Simulation summary

According to HSE06, CoCuAl₄ [R-3m] has a lowest zone-center optical phonon frequency (negative if imaginary) of 111.3 cm⁻¹.

According to HSE06, TaCu₃ [Pm-3m] has a lowest zone-center optical phonon frequency (negative if imaginary) of 88.67 cm⁻¹.

At the HSE06 level, CaBiSe3 [C2/m] (on the lattice of BaBiSe3) shows a lowest zone-center optical phonon frequency (negative if imaginary) of -47.50 cm⁻¹.

At the WC level, BaO [P4₂/mnm] shows a lowest zone-center optical phonon frequency (negative if imaginary) of 38.74 cm⁻¹.